Simulation summary

Task: estimate the PBEsol result for a (10-10)-oriented hexagonal HfTiSi surface in P-62m (slab thickness = 6.0 Å).
Answer: density of states within about 0.2 eV of the Fermi level 1.433 states/eV per atom

Q: What does HISS give for the (11-20) surface of La2Ni3Ge in P-6m2 (8.2 Å film)?
A: The density of states within about 0.2 eV of the Fermi level is 0.568 states/eV per atom.

Q: What does HSE06 give for a (010)-oriented orthorhombic Ta3Al surface in Cmcm (slab thickness = 14.2 Å)?
A: The density of states within about 0.2 eV of the Fermi level is 0.557 states/eV per atom.

Q: What does LDA give for tetragonal Ca3Mg2Al in P4/mmm?
A: The density of states within about 0.2 eV of the Fermi level is 0.724 states/eV per atom.

Task: estimate the PBEsol result for a (10-11) film of Ti4Mo3 (thickness ≈ 11 Å, indexed as {433} in the underlying cubic cell, Hf substituted for the outermost Ti).
Answer: density of states within about 0.2 eV of the Fermi level 1.409 states/eV per atom

Q: What does PBEsol give for a (0001)-oriented hexagonal Fe3In surface in P63/mmc (slab thickness = 8.4 Å)?
A: The density of states within about 0.2 eV of the Fermi level is 0.881 states/eV per atom, the spin polarisation near the Fermi level is -63.81 % and the largest spin moment on one atom is 2.515 μB.

Task: estimate the HISS result for the (001) surface of Co4Ni5 in I4/mmm (3.5 Å film) (remark: doubtful: the run may have ended in a false, metastable or unconverged electronic or spin state).
Answer: density of states within about 0.2 eV of the Fermi level 0.217 states/eV per atom, spin polarisation near the Fermi level 42.89 % and largest spin moment on one atom 2.342 μB

Task: estimate the PBEsol result for a (110) film of MgSc3In2 (thickness ≈ 8 Å).
Answer: density of states within about 0.2 eV of the Fermi level 1.337 states/eV per atom

Task: estimate the HSE06 result for Ta3TiC4 in R-3m.
Answer: density of states within about 0.2 eV of the Fermi level 0.248 states/eV per atom

Q: What does vdW-DF-C09 give for the (10-10) surface of CaPtAl in P-62m (5.9 Å film) (remark: doubtful)?
A: The density of states within about 0.2 eV of the Fermi level is 0.314 states/eV per atom.

Q: What does r2SCAN+D3(BJ)-ATM+SOC give for a (110)-oriented tetragonal HfNbTi3C5 surface in I4mm (slab thickness = 6.6 Å)?
A: The density of states within about 0.2 eV of the Fermi level is 0.170 states/eV per atom.

Task: estimate the HSE06 result for a (110)-oriented cubic TiTaWAl surface in F-43m (slab thickness = 4.5 Å).
Answer: density of states within about 0.2 eV of the Fermi level 0.685 states/eV per atom

Task: estimate the PBEsol result for monoclinic Sc2Ni6Si in C2/m.
Answer: density of states within about 0.2 eV of the Fermi level 0.557 states/eV per atom, shear modulus (Hill average) 61.00 GPa, Young's modulus (Hill average) 163.4 GPa, Poisson's ratio (Hill average) 0.339, longitudinal speed of sound in a polycrystal 6.055 km/s and transverse speed of sound in a polycrystal 2.987 km/s

Q: What does PBEsol give for a (100)-oriented orthorhombic Cu5Ge surface in Cmmm (slab thickness = 3.6 Å) (remark: doubtful)?
A: The density of states within about 0.2 eV of the Fermi level is 0.416 states/eV per atom.

Q: What does optB88-vdW give for a (010)-oriented monoclinic La3In2Ga2 surface in C2/m (slab thickness = 6.2 Å)?
A: The density of states within about 0.2 eV of the Fermi level is 0.968 states/eV per atom.

Q: What does MS1 give for Sc2Rh6B in Fm-3m?
A: The density of states within about 0.2 eV of the Fermi level is 0.534 states/eV per atom.